Calculated properties

| Crystal | System | Theory | Minimum C-W distance between adsorbate C and surface W [Å] | Minimum H-W distance between adsorbate H and surface W [Å] | Largest-magnitude change in C-C bond length on adsorption (signed) [Å] | Largest change in C–H bond distance upon adsorption [Å] |
|---|---|---|---|---|---|---|
| C₂H₄ on unpassivated, bare W(110) | coverage 0.88 × 10¹⁴ cm⁻², molecular state | r2SCAN+rVV10 | 2.17 | 2.00 | 0.189 | 0.075 |